Simulation summary

## Sc-Pt-Ag-In compound ScPtAgIn (space group F-43m, No. 216), (110) surface plane, 4.7 Å film
hybrid DFT (HSE06) results
electron work function: 4.09 eV

## scandium silicide (Sc5Si3) (space group I4/mcm, No. 140), (101) surface plane, 11.9 Å film
rev-vdW-DF2 results
electron work function: 3.54 eV

## RhCo4Pt3 (space group C2/m), (010) surface, 6.6 Å film
DFT (r2SCAN) results
electron work function: 4.67 eV

## titanium selenide (Ti5Se4) (space group I4/m, No. 87), (001) surface plane, 6.9 Å film
DFT (PBEsol) results
electron work function: 3.69 eV

## Ca-Pd-Sn compound CaPd2Sn, thin (100)-oriented layer, about 8 Å thick (on the ordered crystal's own axes), with Al for the outermost Sn
DFT (PBEsol) results
electron work function: 2.93 eV

## Ba2AuCu (space group R3m), (11-20) surface, 9.1 Å film
r2SCAN+D4 results
electron work function: 2.51 eV

## Fe-Ni compound FeNi5 (space group Cmmm, No. 65), (010) surface plane, 15.6 Å film
HSEsol results
remark: doubtful
electron work function: 4.25 eV

## Ti-Ag compound TiAg4 (space group I4/m, No. 87), (100) surface plane, 12.8 Å film
vdW-DF-cx results
electron work function: 4.20 eV

## silver indium titanium sulfide (AgInTiS3) (space group Cmcm, No. 63), (010) surface plane, 22.7 Å film
DFT (PBEsol) results
electron work function: 4.40 eV

## gold antimonide (AuSb) (space group Pnma, No. 62), (100) surface plane, 12.3 Å film
MS-PBEl results
electron work function: 4.33 eV

## titanium niobium germanide (TiNb2Ge6) (space group C222, No. 21), (001) surface plane, 6.8 Å film
DFT (PBEsol) results
electron work function: 4.17 eV

## barium indium oxide (Ba4In2O) (space group I41/amd, No. 141), (001) surface plane, 22.8 Å film
DFT (r2SCAN) results
electron work function: 2.55 eV

## Pt-Cu-Ga compound Pt4CuGa (space group C2/m, No. 12), (100) surface plane, 5.5 Å film
DFT (PBEsol) results
electron work function: 5.68 eV

## Ti-Ru compound Ti4Ru (space group R-3m, No. 166), (11-20) surface plane, 8.8 Å film
DFT (PBEsol) results
electron work function: 4.36 eV

## barium strontium platinum silicide (BaSrPtSi), thin (11-20)-oriented layer, about 11 Å thick (on the ordered crystal's own axes), with Ca for the outermost Ba
HISS+SOC results
electron work function: 3.04 eV

## Ge2SnTe4 (110) (space group C2/m, No. 12), 11.6 Å film
DFT (PBEsol) results
electron work function: 4.70 eV

## lanthanum rhodium germanide (LaRhGe), thin (11-20)-oriented layer, about 8 Å thick (on the ordered crystal's own axes)
DFT-LDA results
electron work function: 4.06 eV

## hafnium zirconium niobium nitride (Hf2ZrNbN4) (space group I-4m2, No. 119), (100) surface plane, 4.5 Å film
HSEsol results
electron work function: 2.56 eV

## europium iron phosphide (EuFe2P2) (space group I4/mmm, No. 139), (101) surface plane, 3.5 Å film
PBEsol+U+SOC results
electron work function: 4.68 eV

## Ag-Cu compound Ag7Cu2 (space group P-1, No. 2), (001) surface plane, 12.0 Å film
DFT (r2SCAN) results
electron work function: 4.31 eV

## cobalt gallium selenide (Co4GaSe8) (space group F-43m, No. 216), (001) surface plane, 15.0 Å film
HSEsol results
electron work function: 5.77 eV

## Lu-Au compound LuAu3 (space group Pmmn, No. 59), (100) surface plane, 7.4 Å film
HISS+SOC results
electron work function: 4.30 eV

## BaIr2In5 (space group Immm), (100) surface, 6.5 Å film
DFT (r2SCAN) results
electron work function: 3.77 eV

## La-Ir-Ni compound LaIrNi2 (space group R3m, No. 160), (11-20) surface plane, 8.4 Å film
DFT-LDA results
electron work function: 3.97 eV